Calculations on Ba2PbSrO4 (Cmmm) with HISS yield a mean electron mass of 0.57 m_e.